Simulation summary

r2SCAN predicts that Ca2N (dicalcium nitride) (R-3m, #166) has a basal-plane resistivity scaling figure of merit (ρ_0λ) of 22.34 10⁻¹⁶ Ω m² and a ρ_0λ along c of 326.1 10⁻¹⁶ Ω m².
LDA predicts that Ir2CuAl (P4/mmm, #123) has a V/N of 12.8 Å^3/atom.